DFT results

We ran DFT (PBE) on W₃Ir (Pm3̄n) and found that its total magnetic moment per atom is 0.0 μB/atom.